Simulation summary

chromium(II) fluoride [P21/c] by r²SCAN+rVV10 => net magnetic moment μ 1.33 Bohr magnetons per atom
Pd4SbTe7 [P3m1] by r²SCAN => theoretical density 7.99 g/cm^3, energy above the convex hull of competing phases 11 meV per atom, cohesive energy Ec 3.23 eV per atom, DOS(EF) 0.31 per eV per atom
LuHfOs2 [Fm-3m], no spin by r²SCAN => volume per atom 17.6 Å³ per atom
BiTeI [P3m1] by r²SCAN+D4 => ΔE for I(s) release 0.79 eV per atom
Ca2NiO4 [I4/mmm] by r²SCAN => volume per atom 11.3 Å³ per atom
bismuth triazide [P-1] by r²SCAN+rVV10 => theoretical density 4.14 g/cm^3, energy above the convex hull of competing phases 567 meV per atom, cohesive energy Ec 4.05 eV per atom
SrF2 [Pnma] by r²SCAN0 => formation energy from the elements -4.29 eV per atom; vs expt.: SrF2 (Fm-3m): formation enthalpy = -289 kcal/mol (298 K)
Hf3Ti5Al4 [P-3m1] by r²SCAN => formation energy from the elements -0.34 eV per atom